r2SCAN meta-GGA run on a-InGaZnO (In:Ga:Zn = 5:1:3), O vacancy (charge 0) (remark: not checked against measurements; a learned potential made the glass; with the core hole its sign may differ; some sites may ionize in a larger cell; some sites aren't minima in HSE06) finished: initial-state O 1s ⟨EB(with defect) − EB(without defect)⟩ over the same O atoms within 4 Å of the defect (average of 21 sites) = 0.01 eV, initial-state ΔEB(O 1s) (mean for the defect's O neighbors within 4 Å, referenced to the same atoms in the defect-free cell, lowest of 21 sites) = -0.15 eV, initial-state O 1s core-electron binding energy shift (ΔCEBE) from the same atoms in the defect-free host, averaged over O within 4 Å of the defect, maximum of 21 sites sampled = 0.13 eV, scatter (1σ) of the initial-state O 1s binding-energy shift among 21 sites, each averaged over the O within 4 Å of the defect, relative to the same atoms without it = 0.07 eV
DFT-LDA run on bilayer of ZrSSe (S-Zr-Se from the bottom) sliding from AbC AbC to AbC BcA stacking, sites lettered from the bottom, anions in capitals (remark: not checked against measurements) finished: peak shear stress τ_max, sliding from the AbC AbC stacking = 641 MPa
HSE06 hybrid DFT run on Si-for-S substitution in a freestanding 1T-phase PtS2 monolayer (remark: the same atoms are lower as another defect; a charge is only barely stable; such values missed their lab check) finished: charge-state transition level (0/1+) referenced to the VBM = 0.09 eV, charge-state transition level (0/1+) under the CBM = 2.60 eV, Fermi-level position of the +1/0 charge-state transition, with the vacuum level as zero = -6.92 eV
r²SCAN ΔSCF on r²SCAN+rVV10 geometries run on bare (100) face of MgO, F atom (bonded to C; F-C 1.37 Å; one of 3 alike) of intact adsorbed hexafluoroacetylacetone (enol), coverage 0.71 per nm² (remark: not checked against measurements; at best metastable, as a reacted form is lower; a bond of the surface opens) finished: core-level F 1s binding-energy shift relative to F bonded to C in gaseous Hhfac, a mean over 3 such atoms = -2.35 eV, initial-state part of the F 1s shift (relative to F bonded to C in gaseous Hhfac, a mean over 3 such atoms) = -1.20 eV, final-state (screening) part of the F 1s shift (relative to F bonded to C in gaseous Hhfac, a mean over 3 such atoms) = -1.15 eV
rev-vdW-DF2 run on SiH2Cl2* → SiHCl2* + H* on a RuSi(110) slab (CsCl type, Ru/Si-terminated) with a preadsorbed Si coverage of 14.4 nm⁻², 0.97 nm² cell finished: breaking Si-H bond distance at the TS = 1.66 Å, TS imaginary mode frequency with a frozen slab (absolute value) = 230 cm-1, net QTAIM charge on the adsorbate in the transition state = -0.35 e, ZPE correction to Ea,fwd = -0.09 eV
r²SCAN with half a core hole run on a-In-Zn-O (cation ratio In:Zn = 1:5), O atom (neighbours Zn at 1.92 Å (which has 4 O), Zn at 1.95 Å (3 O), Zn at 2.04 Å (4 O), Zn at 2.08 Å (4 O); 3.32 Å from the defect) at an O vacancy (charge 0; the missing O was bonded to 1 In and 3 Zn; nearest metals Zn at 1.7 Å, In at 1.8 Å, Zn at 2.1 Å, Zn at 2.2 Å and Zn at 3.2 Å), 1 eV broadening, energy scale calibrated to ZnO's measured peak (remark: such values missed their lab check; a learned potential made the glass; includes a lasting rearrangement of the glass) finished: photon energy at which the O K-edge absorption cross section first reaches 0.25 Mb = 531.34 eV, O K-edge XAS intensity-weighted average energy (IWAE, 528–548 eV) = 538.70 eV, location of the 1st of 2 maxima in the O K-edge absorption cross-section = 536.4 eV, absorption peak position E_peak at the O K edge (peak 2 of 2) = 542.6 eV
HSE06 on r²SCAN+rVV10 geometries run on La-doped 180° (010) domain wall (La on the Hf site) in the polar orthorhombic Pca2_1 phase of HfO2, with the tetragonal pattern reversed and the polar layers in register, which is locally Pbca, at +1% biaxial strain across the polar axis, charge -1, defect at (0, 0, 0) of the non-polar parent's cell, one defect per 53 Å² of wall (remark: not checked against measurements; uncorrected for its images' field, which can attract the wall) finished: domain-wall binding energy of the defect (positive = bound) = 0.090 eV, absolute energy difference between the two domains = 0.000 eV
HSE06 on r²SCAN geometries run on an extra Co atom in amorphous TiSi2O6, charge +2, mean over cells (remark: not checked against measurements; a learned potential made the glass) finished: Em (10 Å, from lowest-energy site) = 1.56 eV
PW6B95-D3(BJ)//ωB97X-D3(BJ) run on gas-phase reaction MoOF4 + SiH(NH2)3 → MoH(OSi(NH2)3)F4, second reactant: a molecular model of a hydride on nitride; surface modeled: silicon nitride (remark: not checked against measurements; the new group bends back onto the metal, which a surface may not allow) finished: ΔrH(298 K) = -43.6 kJ/mol
r²SCAN with HSE06 band edges run on ordered In0.25Al0.75As (P-43m, No. 215), Cl on the As site, an ordered alloy, in the growth that favours it most, with chemical potentials relative to the elements of -2.24 eV for Cl and -0.78 eV for As (remark: the defect may not keep this charge in a larger cell; not checked against measurements) finished: defect formation energy of the -1 charge state for EF at the valence band edge = 4.98 eV
rev-vdW-DF2 run on adsorbate-free Ir(111) surface, ordered monolayer of the alcohol C10H5F17O (R-OH → RO* + ½ H2, R = 1H,1H,2H,2H-perfluorodecyl), 2.24 molecules per nm², 1 per cell (remark: this kind of calculation missed its lab check) finished: d_SAM (top uncoated-surface atom to top adsorbate atom, excl. H) = 9.9 Å
finite-field PBEsol run on a-InGaZnO4 terminated by OH at an areal density of 6.9 nm⁻², those unreacted O-H bonds that were held in place (4 per cell) around the step O-H* + Si(OEt)4 → O-Si(OEt)3* + EtOH, 1.2 nm² cell (remark: not checked against measurements; one small patch, and a learned potential made the glass; each bond is taken as a local mode) finished: total IR absorption intensity of these bonds' stretches in the step's initial state (E-field along the surface normal) = 59 km/mol
r²SCAN+rVV10 run on substitutional Zn on the S site in freestanding 2H-WS2 monolayer finished: stable charge state at midgap Fermi level = 0.00 e
rev-vdW-DF2 run on adsorbed cyclo-CH2CHCHCHCHCH on the (111) surface of platinum finished: adsorbate net charge from Bader charge analysis = 0.14 e, ΔWF on adsorption, 1.29 nm² per adsorbate = -1.06 eV, maximum harmonic vibrational wavenumber of the adsorbate = 3056 cm-1
r2SCAN meta-GGA run on amorphous In-Ga oxide (In:Ga = 1:5), In atom (bonded to 6 O at 2.11 to 2.35 Å), defect-free, quenched sample 4 (remark: such values missed their lab check, which had only other elements; a learned potential made the glass) finished: ¹¹⁵In nuclear quadrupole coupling constant (C_Q) = 177 MHz, asymmetry parameter of the nuclear quadrupole interaction = 0.41
HISS run on V_In near the interface of coherently strained In0.5Ga0.5As on InP(001), 3.7 Å into the InP from interface 1, at a site bonded to 4 P (remark: one site in one model; a metastable level in HSE06; the defect moves or rebonds away from this site; not converged with the cell's size; the same calculation in HSE06 missed its lab check) finished: E(-1/-2) − EV, with EV of In0.5Ga0.5As = 0.31 eV